Simulation summary

r²SCAN run on K2Ru(SO4)2·6H2O (space group P21/c, monoclinic) finished: energy above the convex hull = 27 meV per atom, atomisation energy per atom = 3.93 eV/atom, mass density = 2.47 g cm⁻³